First-principles data

[PBEsol] cubic RbCdF₃ (space group Pm-3m), neutral cadmium-site vacancy, 40-atom host supercell, chemical potentials taken from the elemental phases: formation energy = 6.48 eV
[PBE] A15 Nb₃Ga, neutral gallium-site vacancy, niobium-rich, 32 atoms/cell: formation energy = 2.92 eV
[PBE+D3] ordered Cd₀.₅Zn₀.₅Se (space group R3m), neutral cadmium antisite on the zinc site, +2% equibiaxial strain in (0001) ∥ cubic {111}, supercell size: 28 atoms, pure elemental reservoirs (remark: doubtful: it includes the strain energy of another functional's geometry): formation energy = 0.01 eV
[LDA] CdZn₅Se₅Te (space group Cm), neutral zinc-site vacancy (site 3 of 5), 36-atom host supercell, chemical potentials taken from the elemental phases (remark: doubtful: it includes the strain energy of another functional's geometry): formation energy = 3.06 eV